Simulation summary

PET-OMat-S (machine-learned potential) gives Ge2ScBiSb2Te8 [R3m] (remark: doubtful: it includes the strain energy of another functional's geometry) an excess enthalpy over a mechanical mixture of R3m GeBiSbTe4 and R3m GeScSbTe4 of 4.909 meV/atom.